Simulation summary

In₃GaSbPAs₂ in Cm, monoclinic / SevenNet-l3i5 (machine-learned potential) / ΔEf -0.21 eV atom⁻¹
ZrVNbN₃ in P3m1, trigonal / DFT-r2SCAN / ΔEf -1.35 eV atom⁻¹
D019 Ti₃Sn / GAM / ΔEf -0.34 eV atom⁻¹
LaRhAu₂ in I4/mmm, tetragonal / PET-OMat-S (machine-learned potential) / ΔEf -0.61 eV atom⁻¹
AuInSn in F-43m, cubic / DFT-HSE06 / ΔEf -0.18 eV atom⁻¹
TaTiCN in P-6m2, hexagonal / DFT-PBEsol / ΔEf -0.85 eV atom⁻¹
AgAlSe₂ in Pmn2₁, orthorhombic / PET-MAD-S 1.6 (machine-learned potential) / ΔEf -0.63 eV atom⁻¹
LaTiNO2 in I212121 / DFT-r2SCAN / ΔEf -3.00 eV atom⁻¹
Y₄AgZn in P4/mmm, tetragonal / WC / ΔEf -0.19 eV atom⁻¹
K₆Au₄BrCl in I4/mmm, tetragonal / DFT-r2SCAN / ΔEf -0.90 eV atom⁻¹
NiAgCu₂ in P4mm, tetragonal / vdW-DF2 (remark: doubtful: it relaxed to a cell whose proportions differ from the given one's by over 8%) / ΔEf 0.11 eV atom⁻¹
Ba₂CdB₂O₆ in C2/m, monoclinic / SCAN+rVV10 / ΔEf -2.79 eV atom⁻¹